DFT results

CsKNaAs (P-3m1, trigonal) by PBEsol -> theoretical electronic band gap 0.34 eV
Ag2SnGeAs2 (P1, triclinic), in the Au2SnGeAs2 lattice by HSE12 -> theoretical electronic band gap 0.00 eV
HfSiO4 (Pnc2, orthorhombic), in the SiGeO4 lattice by DD-PBE0 -> theoretical electronic band gap 7.35 eV; vs experiment: unstrained HfSiO4 (amorphous): band gap 6.0 eV
CaCdGe (P4/nmm, tetragonal) by SCAN -> theoretical electronic band gap 0.00 eV
InMgF3 (Pm-3m) by evGW@r2SCAN -> theoretical electronic band gap 5.59 eV
AgCuCdSiS4 (I-4) by mBJ -> theoretical electronic band gap 1.71 eV
Sc2SbAsO6 (R3m, rhombohedral), ε_biax = +1.6% in the (10-10) plane, all other strains zero by DSH -> theoretical electronic band gap 6.25 eV
InAl4As4Sb (I-4m2) by PBEsol+SOC -> theoretical electronic band gap 0.68 eV
MnHfF6 (R-3, rhombohedral) by HISS -> theoretical electronic band gap 6.94 eV
ordered GaTe0.125Se0.875 (P3m1, trigonal), -1.5% [11-20] uniaxial strain by HSE06+D3(BJ) -> theoretical electronic band gap 1.39 eV
Na2MgSiTe4 (I-42m, tetragonal), in the Na2MgSiSe4 lattice by r2SCAN -> theoretical electronic band gap 0.83 eV
ScAlCO (R-3m, rhombohedral) by sX-LDA -> theoretical electronic band gap 0.91 eV
MoZn2Ga (P4/mmm, tetragonal) by HSE12s+SOC -> theoretical electronic band gap 0.00 eV
SrB2Se4 (Cccm, orthorhombic) by PBEsol -> theoretical electronic band gap 1.57 eV
TiNiAs (P6_3/mmc, hexagonal) by r2SCAN (remark: doubtful: it relaxed to a cell whose proportions differ from the given one's by over 8%) -> theoretical electronic band gap 0.00 eV
Ga2Se2Te (C2/m, monoclinic) by r2SCAN -> theoretical electronic band gap 0.00 eV